α-cristobalite SiO2(101) with 4.9 single silanols per nm², N atom (in C8H19MoN2S; bonded to C and Mo; one of 2 alike) of the adsorbed product of the step O-Mo(NtBu)2(NMe2)* + H2S → O-Mo(NtBu)2(SH)* + HNMe2 (earlier: Mo(NtBu)2(NMe2)2 binds at O-H and loses NMe2 as HNMe2), coverage 0.61 per nm² | r2SCAN+rVV10 (remark: the product may have lower forms) | N-C bond distance 1.45 angstrom | N-Mo bond distance 1.74 angstrom | z coordinate relative to the highest non-hydrogen atom of the slab without adsorbate 2.0 angstrom
clean (110) surface of GaAs, N atom (bonded to 2 C and Zr, and to Ga of the surface; one of 2 alike) of intact adsorbed Zr(NMe2)4, coverage 0.74 per nm² | r2SCAN+rVV10 | N-C bond distance 1.47 angstrom | N-Zr bond distance 2.26 angstrom | d(N–Ga_surf) 2.08 angstrom | z coordinate relative to the highest non-hydrogen atom of the slab without adsorbate 1.7 angstrom
amorphous Al2O3 with 7.2 OH per nm², N atom (in C12H31MoN4; bonded to C and Mo; one of 2 alike) of reacted Mo(NtBu)2(NMe2)2 (turned into C12H31MoN4 (with H from the slab, on O)), coverage 0.45 per nm² | r2SCAN+rVV10 (remark: one small patch, and a learned potential made the glass; the surface is metastable, as it has a lower form; other products may be lower) | N-C bond distance 1.44 angstrom | N-Mo bond distance 1.75 angstrom | z coordinate relative to the highest non-hydrogen atom of the slab without adsorbate 2.3 angstrom
pristine p(2×2)-reconstructed Ge(100) with buckled dimers, N atom (in C2H6N; bonded to 2 C, and to Ge of the surface) of the adsorbed product of the step Zr(NMe2)4 → Zr(NMe2)3* + NMe2*, coverage 0.78 per nm² | r2SCAN+rVV10 (remark: the product may have lower forms) | N-C bond distance 1.45 angstrom | d(N–Ge_surf) 1.88 angstrom | z coordinate relative to the highest non-hydrogen atom of the slab without adsorbate 1.3 angstrom
pristine W(110), N atom (bonded to 2 C and Hf; one of 2 alike) of intact adsorbed HfCp(NMe2)3, coverage 0.88 per nm² | r2SCAN+rVV10 (remark: partly dissociated, with a bond stretched by over 18%) | N-C bond distance 1.45 angstrom | N-Hf bond distance 2.06 angstrom | z coordinate relative to the highest non-hydrogen atom of the slab without adsorbate 3.8 angstrom
bare Pt(111), N atom (in C6H18HfN3; bonded to 2 C and Hf; one of 2 alike) of the adsorbed product of the step Hf(NMe2)4 → Hf(NMe2)3* + NMe2*, coverage 0.94 per nm² | r2SCAN+rVV10 (remark: the program warned about the relaxation's electronic state; the product may have lower forms) | N-C bond distance 1.45 angstrom | N-Hf bond distance 2.05 angstrom | z coordinate relative to the highest non-hydrogen atom of the slab without adsorbate 3.7 angstrom
bare bixbyite In2O3(111), N atom (bonded to 2 C and Hf, and to In of the surface; one of 2 alike) of intact adsorbed HfCp(NMe2)3, coverage 0.56 per nm² | r2SCAN+rVV10 (remark: at best metastable, as a reacted form is lower) | N-C bond distance 1.47 angstrom | N-Hf bond distance 2.27 angstrom | d(N–In_surf) 2.32 angstrom | z coordinate relative to the highest non-hydrogen atom of the slab without adsorbate 1.3 angstrom
bare, unpassivated (-111) surface of the monoclinic polymorph of HfO2, N atom (in C4H12NSi; bonded to 2 C and Si, and to Hf of the surface) of the adsorbed product of the step SiH2(NEt2)2 → SiH2(NEt2)* + NEt2*, coverage 0.76 per nm² | r2SCAN+rVV10 (remark: the product may have lower forms) | N-C bond distance 1.49 angstrom | N-Si bond distance 1.78 angstrom | d(N–Hf_surf) 2.52 angstrom | z coordinate relative to the highest non-hydrogen atom of the slab without adsorbate 1.6 angstrom
hydroxylated wurtzite ZnO(0001) surface with 5.6 OH per nm² in bridge sites, N atom (in C4H12InN2; bonded to 2 C and In, and to Zn of the surface) of the adsorbed product of the step O-H* + In(NMe2)3 → O-In(NMe2)2* + HNMe2, coverage 0.92 per nm² | r2SCAN+rVV10 (remark: the slab has an unscreened polarization field; the product may have lower forms) | N-C bond distance 1.46 angstrom | N-In bond distance 2.26 angstrom | d(N–Zn_surf) 2.01 angstrom | z coordinate relative to the highest non-hydrogen atom of the slab without adsorbate 0.9 angstrom
AlN(10-10) with one NH2 on each surface Al atom and one H on each surface N atom, N atom (in C9H17N2Zr; bonded to 2 C and Zr; accepting an H bond from N; one of 2 alike) of the adsorbed product of the step N-H* + ZrCp(NMe2)3 → N-Zr(C5H5)(NMe2)2* + HNMe2, coverage 1.08 per nm² | r2SCAN+rVV10 (remark: the product may have lower forms) | N-C bond distance 1.45 angstrom | N-Zr bond distance 2.18 angstrom | hydrogen-bond distance to the H of the donor N–H group 2.18 angstrom | z coordinate relative to the highest non-hydrogen atom of the slab without adsorbate 2.2 angstrom